1. gas-phase dissociation ZrCp(NH2)3 → ZrCp(NH2)2 + NH2: r2SCAN-D4//ωB97X-D3(BJ) (remark: not checked against measurements) bond dissociation energy D_0 3.86 eV
2. loss of NC4H8 from ZrCl3(NC4H8) to give ZrCl3 in the gas phase, ligand: pyrrolidino: r2SCAN-D4//ωB97X-D3(BJ) (remark: not checked against measurements) bond dissociation energy D_0 3.64 eV
3. gas-phase dissociation RuMeCl → RuMe + Cl: B2GP-PLYP-D3(BJ)//ωB97X-D3(BJ) (remark: not checked against measurements; a ground state's spin is unsure) bond dissociation energy D_0 3.62 eV
4. reaction Te(CF3)Cl(g) → Te(CF3)(g) + Cl(g): B2GP-PLYP-D3(BJ)//ωB97X-D3(BJ) (remark: not checked against measurements) bond dissociation energy D_0 2.49 eV
5. loss of OH from PdO(OH) to give PdO in the gas phase: ωB97M-V//ωB97X-D3(BJ) (remark: not checked against measurements) bond dissociation energy D_0 2.53 eV
6. the gas-phase dissociation GeHMe3 → GeHMe2 + CH3: ωB97M-V//ωB97X-D3(BJ) (remark: not checked against measurements) bond dissociation energy D_0 3.39 eV
7. gas-phase dissociation ZnEt → Zn + C2H5: PBE0-D3(BJ)//ωB97X-D3(BJ) (remark: not checked against measurements) bond dissociation energy D_0 0.47 eV
8. gas-phase dissociation (SiMe2O)3 → C5H15O3Si3 (SMILES C[Si]1O[Si](C)(C)O[Si](C)(C)O1) + CH3, parent molecule: hexamethylcyclotrisiloxane: B2GP-PLYP-D3(BJ)//ωB97X-D3(BJ) (remark: not checked against measurements) bond dissociation energy D_0 4.01 eV
9. reaction HNCO(g) → NCO(g) + H(g), parent molecule: isocyanic acid: r2SCAN-D4//ωB97X-D3(BJ) (remark: not checked against measurements) bond dissociation energy D_0 4.61 eV
10. the gas-phase dissociation MoCp2Br → MoCpBr + Cp: ωB97M-V//ωB97X-D3(BJ) (remark: not checked against measurements) bond dissociation energy D_0 3.69 eV
11. the gas-phase dissociation SnCl3Br → SnCl3 + Br: PBE0-D3(BJ)//ωB97X-D3(BJ) (remark: not checked against measurements) bond dissociation energy D_0 2.98 eV
12. gas-phase dissociation TiCl3(OiPr) → TiCl3 + OiPr: ωB97M-V//ωB97X-D3(BJ) (remark: not checked against measurements) bond dissociation energy D_0 3.95 eV
13. gas-phase dissociation Nb(NtBu)Cl3 → Nb(NtBu)Cl2 + Cl: r2SCAN-D4//ωB97X-D3(BJ) (remark: not checked against measurements) bond dissociation energy D_0 4.67 eV
14. gas-phase dissociation MoCp(NH2) → MoCp + NH2: CCSD(T)//ωB97X-D3(BJ) (remark: not checked against measurements) bond dissociation energy D_0 4.39 eV
15. gas-phase dissociation AlMe(OtBu) → AlMe + OtBu: PBE0-D3(BJ)//ωB97X-D3(BJ) (remark: not checked against measurements) bond dissociation energy D_0 3.42 eV
16. gas-phase dissociation AsH2(OtBu) → AsH(OtBu) + H: r2SCAN-D4//ωB97X-D3(BJ) (remark: not checked against measurements) bond dissociation energy D_0 2.79 eV
17. gas-phase dissociation tBuF → CH3CFCH3 + CH3, parent molecule: tert-butyl fluoride: CCSD(T)//ωB97X-D3(BJ) (remark: not checked against measurements) bond dissociation energy D_0 3.85 eV
18. reaction PtI4(g) → PtI3(g) + I(g): ωB97M-V//ωB97X-D3(BJ) (remark: not checked against measurements) bond dissociation energy D_0 0.95 eV
19. reaction In(OAc)(g) → In(g) + OAc(g): CCSD(T)//ωB97X-D3(BJ) (remark: not checked against measurements) bond dissociation energy D_0 4.44 eV
20. the gas-phase dissociation Mo(NtBu)2(OH)2 → Mo(NtBu)2(OH) + OH: r2SCAN-D4//ωB97X-D3(BJ) (remark: not checked against measurements) bond dissociation energy D_0 4.42 eV
21. gas-phase dissociation Zr(NHMe)4 → Zr(NHMe)3 + NHMe: ωB97M-V//ωB97X-D3(BJ) (remark: not checked against measurements) bond dissociation energy D_0 3.94 eV
22. gas-phase dissociation SnMe3(dmae) → SnMe3 + dmae, dmae: 2-dimethylaminoethoxo: ωB97M-V//ωB97X-D3(BJ) (remark: not checked against measurements) bond dissociation energy D_0 3.62 eV
23. gas-phase dissociation SnMeI3 → SnI3 + CH3: PBE0-D3(BJ)//ωB97X-D3(BJ) (remark: not checked against measurements) bond dissociation energy D_0 2.51 eV
24. gas-phase dissociation Rh(C5Me5)(CO)2 → Rh(CO)2 + C5Me5: B2GP-PLYP-D3(BJ)//ωB97X-D3(BJ) (remark: not checked against measurements) bond dissociation energy D_0 4.19 eV